At the DFT (r2SCAN) level, SrCuHg2F8 (space group P-1) shows an a-axis hole effective mass of 6.7 m₀.

According to DFT (r2SCAN), the Mössbauer signal from 119Sn nuclei in Sr2Au3SnGe4 (space group P-4m2) has a δ_IS (Sn, rel. to CaSnO3 or SnO2) of 2.37 mm/s, a quadrupole splitting ΔE_Q of Sn of 1.38 mm/s, a main component V_zz of the EFG tensor at Sn of -16.7 ×10²¹ V/m² and an EFG asymmetry parameter η at the Sn site of 0.00.

According to DFT (r2SCAN), Ti2V2Mo (space group C2/m) has a magnetic moment of 0.0 Bohr magnetons per atom.

At the DFT (r2SCAN) level, Ba2LaRh (space group R3m) shows a Ba 5p orbital occupancy per atom of 6.0, a centroid of the occupied Ba 5p PDOS (E_F = 0) of -14.30 eV, a La 5d orbital occupancy per atom of 2.1, a centroid of the occupied La 5d PDOS (E_F = 0) of -1.78 eV, a La 4f orbital occupancy per atom of 0.2 and a centroid of the occupied La 4f PDOS (E_F = 0) of -2.11 eV.

According to r2SCAN+U+rVV10, MnNBr3 (space group C2/m) has an electron effective mass along [010] of 1.8 m₀.

According to DFT (r2SCAN), Rh7Bi4S4 (space group C2/m) has an elastic constant C11 of 172 GPa, an elastic constant C12 of 86.6 GPa, an elastic constant C13 of 108 GPa, an elastic constant C22 of 198 GPa, an elastic constant C23 of 93.3 GPa and an elastic constant C33 of 171 GPa.

According to DFT (r2SCAN), ScTa2Ru5B2 (space group Cmmm) has a B 2p orbital occupancy per atom of 2.5 and a centroid of the occupied B 2p PDOS (E_F = 0) of -4.12 eV.

At the r2SCAN+rVV10 level, Bi (space group C2/m) shows a CIE L* of 91, a CIE 1976 a* coordinate of -1, a colour coordinate b* of 3 and a C* of 3.

At the DFT (r2SCAN) level, LaPd5 (space group Cmmm) shows a mean Bader charge on lanthanum atoms of 1.47 e and a mean Bader charge on palladium atoms of -0.29 e.

At the DFT (r2SCAN) level, Ti6BTe2 (space group P-62m) shows a mean Bader charge on titanium atoms of 0.93 e, a mean Bader charge on boron atoms of -2.18 e and a mean Bader charge on tellurium atoms of -1.71 e.

At the DFT (r2SCAN) level, BaPd6As4 (space group P-6m2) shows an average Bader volume per Ba atom of 22.7 Å3, an average Bader volume per Pd atom of 17.1 Å3 and an average Bader volume per As atom of 17.4 Å3.

According to r2SCAN+U, FeHPO4 (space group Pnma) has a mean Bader charge on iron atoms of 1.54 e, a mean Bader charge on hydrogen atoms of 0.66 e, a mean Bader charge on phosphorus atoms of 3.88 e and a mean Bader charge on oxygen atoms of -1.52 e.